First-principles data

formula	system	functional	remark	Hf-177 isotropic HFCC [MHz]	¹⁷⁷Hf anisotropic hyperfine parameter b (A∥ = a + 2b) [MHz]
baddeleyite-type HfO2	H_i-Sc_Hf pair, charge -1, spin 1/2, about C1 symmetry, nucleus: Hf with 7 O at 2.04 to 2.24 Å, 3.38 Å from the atom with the most spin	r2SCAN on HSE06 geometries	hardly checked against measurements for such a metal; this charge is never the stable one; the orbital term is left out, and may be large; the isotropic part lacks core polarization	20.4	-0.96